Calculated properties

InAl5P3As3 (space group P3m1) / DFT (r2SCAN) / DOS near E_F (about ±0.4 eV): 0.206 states/eV per atom
Hf3Zr2CN4 (space group R3m), neutral Hf vacancy (site 2 of 3), supercell of 30 atoms / DFT-PBEsol / DOS near E_F (about ±0.4 eV): 0.237 states/eV per atom
CsCu4Se3 (space group P4/mmm), neutral Se vacancy (4-fold site), supercell of 32 atoms / HSEsol / DOS near E_F (about ±0.4 eV): 0.237 states/eV per atom
Pd12Au3Bi (space group P4/mmm) / DFT-PBEsol / DOS near E_F (about ±0.4 eV): 1.113 states/eV per atom
La4SbSe3 (space group Pmmm) / DFT (r2SCAN) / DOS near E_F (about ±0.4 eV): 0.547 states/eV per atom
HfPt5Al (space group P4/mmm) / DFT (r2SCAN) / DOS near E_F (about ±0.4 eV): 0.325 states/eV per atom
LiMn3S4F2 (space group P-3m1) / DFT-PBEsol / DOS near E_F (about ±0.4 eV): 0.321 states/eV per atom / spin polarization near the Fermi level: 60.95 % / largest single-site spin moment (m_max): 4.510 μ_B
TaWSi4 (space group C2/m), Ge substituting for Si (next to 5 Si, 4 Ta and 1 W), 1 in 24 / DFT (r2SCAN) / DOS near E_F (about ±0.4 eV): 0.233 states/eV per atom